Calculated properties

| formula | space group | system | method | remark | result |
|---|---|---|---|---|---|
| TaO<sub>2</sub> | - | isolated sheet | PET-OMAD-S (machine-learned potential) | without LO-TO splitting | top zone-centre optical mode 574 cm-1 |
| vacancy-ordered double perovskite SnRb<sub>2</sub>Cl<sub>6</sub> | - | [110] axis strained uniaxially by +3% | AM05 | doubtful | directionally averaged hole effective mass (harmonic mean) 1.706 m_e |
| cubic SrCa<sub>3</sub> | Pm-3m, #221 | - | DFT-PBEsol | doubtful | density of states N(E) averaged over approximately E<sub>F</sub> ± 0.2 eV 1.245 states/eV per atom; avg. Fermi velocity v<sub>F</sub> 3.004 10⁵ m/s |
| monoclinic BiTiScLaO<sub>6</sub> | Pm, #6 | - | DFT (LDA) | doubtful | density of states N(E) averaged over approximately E<sub>F</sub> ± 0.2 eV 0.043 states/eV per atom |
| cubic ZnSc<sub>3</sub> | Pm-3m, #221 | - | RPBE | - | density of states N(E) averaged over approximately E<sub>F</sub> ± 0.2 eV 1.464 states/eV per atom; avg. Fermi velocity v<sub>F</sub> 1.711 10⁵ m/s |
| SnGe3Si2N8 | C2 | - | DFT-PBEsol | - | theoretical E<sub>gap</sub> 1.92 eV |
| BaPbSn2O6 | Amm2 | +1% biaxial strain in the (001) plane | DFT-PBE | - | unit cell dimension a 8.405 angstrom; lattice parameter b 5.944 angstrom; lattice parameter c 5.889 angstrom; density 7.653 g/cm³; mean NN distance 2.197 angstrom; min. Ba–1NN distance 2.898 angstrom |
| WMoS4 | P-6m2 | +1.5% biaxial strain in the (0001) plane | PBE+D3(BJ) | - | softest optical mode frequency at q = 0 (negative if unstable) 32.96 cm-1 |